Computed values

1. Y6Ru5Au (Immm): r2SCAN meta-GGA states at the Fermi level per eV per atom of its element (Y 4d) 0.38, states at the Fermi level per eV per atom of its element (Ru 4d) 0.47, states at the Fermi level per eV per atom of its element (Au 5d) 0.067
2. rhombohedral Ba₈Te₄Se₃S (#166): r2SCAN+rVV10 electrons per atom (filled shells, Se 4p) 5.5, band centre from the valence band top (filled shells, Se 4p) -1.29 eV, electrons per atom (filled shells, S 3p) 5.5, band centre from the valence band top (filled shells, S 3p) -1.36 eV
3. trigonal Cs₄BaP₆O₁₈ (#159): HSE06 hybrid DFT calculated least direct gap 6.99 eV, calculated band gap with spin-orbit coupling 6.98 eV
4. orthorhombic Rb₂Ce₂Te₅ (#64): r2SCAN+rVV10 electrons per atom (filled shells, Rb 4p) 6.0, band centre from the valence band top (filled shells, Rb 4p) -11.36 eV, electrons per atom (filled shells, Ce 5d) 2.2, electrons per atom (filled shells, Ce 4f) 1.1, band centre from the valence band top (filled shells, Ce 4f) -0.77 eV, electrons per atom (filled shells, Te 5s) 1.7
5. monoclinic Sr₂PdBi₂ (#12): r2SCAN+rVV10 formation energy -0.87 eV/atom
6. orthorhombic BaDy₂CoO₅ (#71): r2SCAN+U bulk over shear modulus 2.03, longitudinal sound speed 5.47 km/s, transverse sound speed 2.98 km/s, mean sound speed 3.33 km/s, Debye temperature 413 K, minimum lattice thermal conductivity 1.1 W/(m K)
7. monoclinic SrPd₃P (#8): r2SCAN meta-GGA states at the Fermi level 0.28 per eV per atom
8. orthorhombic Zr₁₁Co₄Ga₉ (#65): r2SCAN meta-GGA mean Bader charge (Zr) 1.23 e, mean Bader charge (Co) -1.36 e, mean Bader charge (Ga) -0.90 e
9. Cr2Co3Ir3 (P-6m2): r2SCAN meta-GGA mean Bader charge (Cr) 0.95 e, mean Bader charge (Co) 0.12 e, mean Bader charge (Ir) -0.76 e
10. monoclinic Dy₄Ni₂InGe₄ (#12): r2SCAN meta-GGA resistivity times mean free path along worst axis 42.4 ×10⁻¹⁶ Ω m²
11. tetragonal YVPd₆ (#123): r2SCAN meta-GGA states at the Fermi level 0.43 per eV per atom
12. tetragonal Ba₄SbPO (#107): r2SCAN meta-GGA r2SCAN gap without the coupling 0.94 eV
13. monoclinic NaBeInF₄ (#11): r2SCAN meta-GGA r2SCAN gap without the coupling 3.40 eV
14. monoclinic Ru₂RhPt₆ (#12): r2SCAN meta-GGA elastic constant (C46) 16.4 GPa
15. Cs3Au2Br (P4/mmm): r2SCAN meta-GGA volume 39.6 Å³/atom
16. cubic Mn₅AuS₈ (#216): r2SCAN meta-GGA plasma frequency 2.01 eV, rms Fermi velocity 2.47 ×10⁵ m/s, resistivity times mean free path 34.5 ×10⁻¹⁶ Ω m², spin polarisation of current 100 %
17. Rb7Au5H2 (Immm): r2SCAN meta-GGA states at the Fermi level 0.31 per eV per atom
18. tetragonal ScZr₄Cu (#123): r2SCAN meta-GGA formation energy -0.02 eV/atom
19. SrCu2S2 (Pnma): r2SCAN meta-GGA formation energy -1.11 eV/atom
20. monoclinic K₃Sr₂USe₆ (#12): r2SCAN+rVV10 sizes of spin moments (with spin-orbit coupling, U) 1.22 μB
21. Bi2Cu2HfO4S2 (I4/mmm): r2SCAN meta-GGA mean Bader basin volume (Bi) 17.8 Å³, mean Bader basin volume (Cu) 11.8 Å³, mean Bader basin volume (Hf) 10.1 Å³, mean Bader basin volume (O) 11.9 Å³, mean Bader basin volume (S) 21.1 Å³
22. rhombohedral Y₂MoRu₃ (#166): r2SCAN meta-GGA mean Bader basin volume (Y) 14.5 Å³, mean Bader basin volume (Mo) 17.3 Å³, mean Bader basin volume (Ru) 20.9 Å³
23. tetragonal Y₅Ru₂Au (#140): r2SCAN meta-GGA field gradient Vzz (Ru) -6.66 ×10²¹ V/m², field gradient's asymmetry (Ru) 0.22, quadrupole coupling size (Ru) 74.0 MHz, highest NQR line (Ru) 22.0 MHz
24. TlAgNpS3 (Cmcm): r2SCAN shifted to the HSE06 gap refractive index at long wavelengths 2.68, electronic permittivity 7.17, refractive index at 589 nm 3.07, birefringence at long wavelengths 0.164, birefringence at 589 nm 0.376, onset of direct absorption at 1 per μm 2.07 eV
25. orthorhombic BaYFe₂O₅ (#51): r2SCAN+U bulk modulus 141 GPa
26. tetragonal La₂Sn₃ (#127): r2SCAN meta-GGA field gradient Vzz (La) 9.31 ×10²¹ V/m², field gradient's asymmetry (La) 0.55, quadrupole coupling size (La) 46.4 MHz, highest NQR line (La) 9.63 MHz
27. TaReSi (Ima2): r2SCAN meta-GGA interband ε2 (0.5 eV) 49, interband ε2 (0.75 eV) 41, interband ε2 (1 eV) 28, interband ε2 (1.25 eV) 22, interband ε2 (1.5 eV) 22, interband ε2 (2 eV) 27
28. brucite (magnesium hydroxide): r2SCAN+rVV10 electrons per atom (filled shells, O 2p) 5.3, band centre from the valence band top (filled shells, O 2p) -2.24 eV, electrons per atom (filled shells, H 1s) 0.3, band centre from the valence band top (filled shells, H 1s) -5.19 eV
29. Ag2AuZn4 (Cmmm): r2SCAN meta-GGA bulk modulus 103 GPa
30. triclinic C₁₆H₈F₄I₂N₂O₂ (#2): r2SCAN+rVV10 mean electron effective mass 1.90 m_e
31. AcTcO4Br (C2/m): r2SCAN meta-GGA electron density of states mass 4.9 m_e, effective density of conduction states at 300 K 2.8e+20 per cm³, distance to the next conduction band of its spin 0.19 eV, hole density of states mass 20 m_e, effective density of valence states at 300 K 2.2e+21 per cm³, distance to the next valence band of its spin 0.00 eV
32. monoclinic SrCa₃V₄O₁₂ (#6): r2SCAN+U shifted to the HSE06 gap calculated onset above band gap 0.23 eV, onset of direct absorption at 10 per μm 2.60 eV, direct absorption at 589 nm 6.7 per μm, efficiency of an ideal solar cell 0.5 μm thick by direct absorption 21.6 %